formula & method & remark & ΔrE for separately adsorbed species [eV] \\
\hline
the reaction Al(CH3)ClI* → Al(CH3)Cl* + I* on Al/Cu-terminated θ-CuAl2(101) & rev-vdW-DF2 & this method puts whole depositions too far uphill & -0.09 \\